DFT results

Q: What does DD-RSH-CAM with spin-orbit coupling give for defect chalcopyrite CdGa2Te4 [I-4]?
A: The calculated excess of the smallest direct bandgap over the fundamental bandgap at the DD-RSH-CAM level is 0.00 eV.

Task: estimate the r2SCAN meta-GGA result for RhFe3Si4(2-1-13) [R3, no. 146].
Answer: surface formation energy 2.01 J/m^2

Task: estimate the r2SCAN meta-GGA result for Co2V5 [I4/mmm, no. 139].
Answer: maximum local magnetic moment 1.46 Bohr magnetons, μ_0M_s 0.31 T, absolute DOS spin polarization at EF 51 % and energy of the lowest non-ferromagnetic order relative to the ferromagnetic state 25.5 meV per magnetic atom

Task: estimate the r2SCAN+rVV10 result for Sc4Ir2Zn3Sn4 [P-43m].
Answer: modulus of elasticity in shear 42 GPa and Young's modulus 112 GPa

Q: What does r2SCAN+rVV10 give for Bi2GeS5 [P21/c]?
A: The formation energy from the elements is -0.41 eV per atom.

Task: estimate the the RPA on a second structure type (on r2SCAN's orbitals) result for SrNaP [Pnma, no. 62].
Answer: RPA energy difference (half-Heusler minus reference structure) 15 meV atom⁻¹ and absolute RPA energy difference from the half-Heusler structure 15 meV atom⁻¹

Task: estimate the r2SCAN+rVV10 result for the (0001) surface of As [R-3m].
Answer: surface formation energy 0.18 J/m^2

Q: What does r2SCAN+rVV10 give for Chevrel-phase Mo6SnS8?
A: The net spin moment is 0.00 μB/atom.